Simulation summary

S2 Se4 Sn2 Ta1 in Cm, No. 8 was studied in HSE06+D3(BJ), where its formation energy equals -0.62 eV per atom.
Pb3Zn3S4Te2 in P3m1 was studied in WC, where its volume equals 27.6 Å³ per atom.
K4 Ni1 O4 in C2/m, No. 12 (NSP calculation) was studied in DFT-r2SCAN, where its lattice constant a equals 8.812 Å, its lattice constant b equals 6.207 Å, its lattice constant c equals 5.917 Å, its density equals 2.952 g/cm³ and its mean distance to the nearest neighbour equals 2.193 Å.
SiBi4Se7 in P-3m1 (-1.5% biaxial strain in the (0001) plane) was studied in rVV10, where its energy relative to the unstrained cell equals 3.350 meV/atom and its mean in-plane stress, positive in tension equals -1.280 GPa.